First-principles data

Within G₀W₀@HSE06 (with r²SCAN's spin-orbit coupling added), L21 Ru<sub>2</sub>TiSn (start: HSE06) is found to have a lowest direct HSE06+G0W0 bandgap with SOC of 0.58 eV and a G0W0+SOC offset of the lowest direct gap above the band gap (HSE06 starting point) of 0.17 eV.

RbPbNb3WO12 (R3m) (start: HSE06) was studied in G₀W₀@HSE06 (with r²SCAN's spin-orbit coupling added), where its lowest direct HSE06+G0W0 bandgap with SOC equals 4.09 eV and its G0W0+SOC offset of the lowest direct gap above the band gap (HSE06 starting point) equals 0.02 eV.

Ga<sub>2</sub>SbAs (Pmn2<sub>1</sub>, No. 31) (start: HSE06) was studied in G₀W₀@HSE06 (with r²SCAN's spin-orbit coupling added), where its lowest direct HSE06+G0W0 bandgap with SOC equals 0.82 eV and its G0W0+SOC offset of the lowest direct gap above the band gap (HSE06 starting point) equals 0.00 eV.

Li<sub>5</sub>SbO<sub>5</sub> (C2/m, No. 12) (start: HSE06) was studied in G₀W₀@HSE06 (with r²SCAN's spin-orbit coupling added), where its lowest direct HSE06+G0W0 bandgap with SOC equals 6.91 eV and its G0W0+SOC offset of the lowest direct gap above the band gap (HSE06 starting point) equals 0.38 eV.